Task: estimate the PBEsol result for Li₃Co₂CuO₆ (lithium cobalt copper oxide) (C2/m).
Answer: highest spin moment of any atom 0.709 μB